DFT results

formula, space group, system, theory, remark, result
monoclinic HfO2, P21/c, "N on O's site next to interstitial H, on the O site with 3 Hf neighbours at a mean 2.08 Å, net spin 0 μB at charge +2 and 1 μB at charge +1", DFT (r2SCAN), one charge is never the lowest (negative U); from an extrapolated curve; such values missed their lab check, energy released on relaxing charge state +2 from the equilibrium geometry of charge state +1 to its own 2.48 eV; energy released on relaxing charge state +1 from the equilibrium geometry of charge state +2 to its own 3.76 eV
hafnium zirconate, "Cmmm, No. 65", point defect W_Zr, DD-RSH-CAM, this charge state isn't settled, "d_min(W–O), q = -1 2.13 Å; displacement of W from the lattice site in charge state -1 0.00 Å; d_min(W–O), q = -2 2.10 Å; displacement of W from the lattice site in charge state -2 0.11 Å"
a-InGaZnO4 model prepared by cooling at 3 K/ps, -, "O atom (neighbours Ga at 2.00 Å (which has 5 O), Zn at 2.00 Å (4 O), Zn at 2.06 Å (4 O), In at 2.36 Å (6 O)), defect-free, quenched sample 3, 1 eV broadening, energy scale calibrated to ZnO's measured peak", LAK with a full core hole on r2SCAN geometries, not checked against measurements; a learned potential made the glass, "O K-edge XANES peak height (absolute cross section, peak 1 of 3) 1.31 Mb; σ_peak (O K-edge, 2nd of 3 peaks) 0.65 Mb; σ_peak (O K-edge XAS, peak 3 of 3) 0.62 Mb"
"SiO2(101) (α-cristobalite, single SiOH: 4.9 nm⁻²)", -, "S atom (in Cl3HMoS; bonded to H and Mo) of the adsorbed product of the step O-MoCl4* + H2S → O-MoCl3(SH)* + HCl (earlier: MoCl5 binds at O-H and loses Cl as HCl), coverage 0.61 per nm²", r2SCAN+rVV10, the product may have lower forms, S–H bond length 1.35 Å; S–Mo bond length 2.28 Å; height above the topmost non-hydrogen atom of the adsorbate-free surface 2.5 Å
isolated Ge⁰–Cd⁰ atom pair, -, "lowest electronic state found, relative to the separate atoms", scalar-relativistic LDA, not checked against measurements, V(r = 2.4 Å) -1.163 eV
amorphous InGaZnO_x (In/Ga/Zn molar ratio 1/4/1), -, "O atom (bonded to 3 Ga and 1 Zn; to 1 In and 2 Ga without the defect; 3.34 Å from the defect) at an O vacancy holding one H (charge -1; as H on metal; the missing O was bonded to 3 Ga; nearest metals Ga at 1.8 Å, Ga at 2.0 Å, Ga at 2.3 Å, In at 2.8 Å and Ga at 2.9 Å)", DFT (r2SCAN), "not checked against measurements; a learned potential made the glass; metals trap two of the electrons, and in HSE06 such forms are almost never as stable as charge +1; includes a lasting rearrangement of the glass; without the cell's charged background, about 0.2 eV higher per unit of positive charge; with the core hole its sign may differ", initial-state O 1s core-level binding energy shift relative to the O average in the defect-free film -0.08 eV; initial-state O 1s core-level binding energy shift relative to the same atom in the defect-free structure -0.06 eV
β-gallium sesquioxide, "C2/m, No. 12", "V_Ga–V_O complex, charge 0, spin 1/2, on the Ga site with 4 O at a mean 1.84 Å and the O site with 3 Ga at a mean 1.91 Å, about Cs symmetry, nucleus: Ga with 4 O at 1.82 to 1.87 Å, 4.29 Å from the atom with the most spin", hybrid DFT (HSE06), the isotropic part lacks core polarization, "Fermi contact term for ⁶⁹Ga -3.93 MHz; b(⁶⁹Ga) (axial hf term, A∥ = a + 2b) 0.39 MHz"
corundum (aluminum(III) oxide), -, "point defect Zr_Al, charge 0, spin 1/2, about C1 symmetry, nucleus: Al with 6 O at 1.83 to 1.98 Å, 3.64 Å from the atom with the most spin", PBEsol on HSE06 geometries, -, e²qQ/h of ²⁷Al -3.03 MHz; atomic spin population (Voronoi partitioning) 0.005 electrons
amorphous MoO3 with 4.1 OH per nm² (a model of molybdenum's native oxide), -, "reaction O-H* + RuO4 → O-RuO3(OH)*, 1.46 nm² cell", r2SCAN+rVV10, not checked against measurements; one patch of a glass that a learned potential made, E(adsorbed products) − E(separated reactants) 0.32 eV
amorphous InZnO_x (In/Zn = 1/3), -, "O atom (bonded to 1 In and 3 Zn; to 2 In and 2 Zn without the defect; 2.48 Å from the defect) at interstitial H (charge -1; as a hydroxyl; nearest metals Zn at 2.4 Å, Zn at 2.5 Å, Zn at 2.6 Å, Zn at 2.6 Å and Zn at 2.7 Å)", HSE06 on r2SCAN geometries, "such values missed their lab check; a learned potential made the glass; it may ionize in a larger cell; metals trap two of the electrons, and in HSE06 such forms are almost never as stable as charge +1", ¹⁷O quadrupole coupling constant (C_Q) 1.95 MHz
amorphous Ta2O5 surface with an OH density of 4.7 nm⁻², -, "reaction O-H* + MoF6 → O-MoF5* + HF, 1.27 nm² cell, gas at 10 Pa", transition-state theory on r2SCAN+rVV10, "this method missed its lab check on sticking probabilities; a lower path may exist; a proton moves first, over the path's highest saddle; includes a surface proton's move; one patch of a glass that a learned potential made; other bonds change too; the slab has a lower form", "Arrhenius Ea of the reaction from the adsorbed state at 250 °C 0.09 eV; log10(ν / s⁻¹) of the reaction out of the adsorbed state at 250 °C 13.1; log10 of the first-order rate constant for reaction of the adsorbed species, in s⁻¹, at 250 °C 12.2"
amorphous InGaZnO_x (In/Ga/Zn molar ratio 1/2/1), -, "O atom (neighbours Ga at 1.80 Å (which has 3 O), Zn at 1.94 Å (4 O), In at 2.17 Å (6 O); 2.84 Å from the defect) at an O vacancy (charge +1; the missing O was bonded to 3 Ga; nearest metals Ga at 1.8 Å, Ga at 1.8 Å, Ga at 2.4 Å, Ga at 3.3 Å and Zn at 3.4 Å)", HSE06 on r2SCAN geometries, a learned potential made the glass; this form is never the stable one in HSE06, integrated s spin density within the atom's PAW sphere 0.005 electrons; atomic p spin population (PAW sphere) 0.065 electrons